La2Co2O3S2(105) surface (space group I4/mmm, tetragonal) by r2SCAN meta-GGA => valence band maximum below the vacuum level 4.1 eV